Simulation summary

HSE06 hybrid DFT predicts that ordered Hg0.2Zn0.8S (R3m, #160) has a calculated min. direct gap of 1.96 eV.
r2SCAN meta-GGA predicts that B2 CsAu has a calculated min. direct gap of 1.88 eV.
r2SCAN meta-GGA gives the calcium cadmium oxide CaCd3O4 (Imm2, #44) a calculated min. direct gap of 0.96 eV.
HSE06 hybrid DFT predicts that the sodium aluminum hydride NaAlH4 (I4_1/a, #88) has a calculated min. direct gap of 5.93 eV.